Computed values

formula  space group  system  functional  bulk modulus K [GPa]  lab value
GaAlPSb  Pmm2, no. 25  at the lattice parameters of GaAlAsSb  GGA-PBEsol  50  -
InGaY₂N₄  P-42m, no. 111  -  PET-OMAD-S+D3(BJ) (machine-learned potential)  134  -
Al₃PAs₂  Cm, no. 8  -  PET-OMat-S (machine-learned potential)  72  -
zincblende GaN  -  -  GGA-PBE  172  GaN (wurtzite, P63mc): bulk modulus 207 GPa (single crystal, X-ray diffraction)